DFT results

Compound, Case, Theory, Remark, Result
borophosphosilicate glass (BPSG) with 3 B and 2 P atoms per 14 Si atoms (Si₂₈B₆P₄O₇₅ cell), "reaction B-O + CH3OH → B-OCH3 + H-O of one molecule with one B-O bond, averaged over 3 representative bonds", PBE0-D3(BJ) on r2SCAN+rVV10 geometries, "barely checked against measurements; the glass is a bond-switching model; probably about 0.2 eV too low, to judge by coupled cluster on molecules; at some sites the attacked bond doesn't fully break; at some sites the energy may include a settling of the glass", energy of the transition state with respect to the separated reactants (free molecule and glass) 1.32 eV
amorphous GeSe2, "reaction Se-Se + HCl → Se-Cl + H-Se of one molecule with one Se-Se bond, mean over 3 typical bonds", PBE0-D3(BJ) on r2SCAN+rVV10 geometries, "barely checked against measurements; a learned potential made the glass; probably about 0.2 eV too low, to judge by coupled cluster on molecules; many such bonds gave no path; at some sites the attacked bond doesn't fully break; at some sites the gap nearly closes, so one determinant may be unreliable", energy of the transition state with respect to the separated reactants (free molecule and glass) 1.56 eV; activation energy Ea from the lowest-energy pre-reaction state at the bond 1.99 eV